compound & symmetry & system & method & remark & electron effective mass m* [m_0] \\
\hline
La$_{2}$O$_{7}$ScTa & Cmmm & - & DFT-PBEsol & doubtful & 0.65 \\
S$_{6}$SiZn$_{4}$ & Cc & - & PW91 & - & 0.25 \\
ordered Si$_{0.5}$Ge$_{0.5}$ & Cm & (001) biaxial strain, ε = +3% & r2SCAN+rVV10 & - & 0.15 \\
GaInO$_{3}$ & R32 & (11-20) biaxial strain, ε = -1.5% & DFT-PBE & - & 0.17 \\